Calculated properties

formula  symmetry  case  functional  remark  result
rutile (titanium dioxide)  -  neutral Ti vacancy, 24-atom host supercell  r²SCAN  -  M$_{tot}$ per cell 4 μ_B
β-silicon nitride  -  neutral N vacancy (site 2 of 2), 42-atom host supercell  GGA-PBEsol  doubtful: the moment doesn't fit the electron count, so bands are partly filled on this k-mesh  M$_{tot}$ per cell 0.555 μ_B; largest single-site spin moment (m$_{max}$) 0.078 μ_B
Sc2MgO4  Fd-3m  neutral Mg vacancy, 28-atom cell  r²SCAN  -  M$_{tot}$ per cell 2 μ_B; largest single-site spin moment (m$_{max}$) 0.377 μ_B
cesium dichloroiodide  R-3m, no. 166  Te incorporated on the I sublattice, 1-in-8 replacement  RPBE  -  M$_{tot}$ per cell 0.999 μ_B; largest single-site spin moment (m$_{max}$) 0.391 μ_B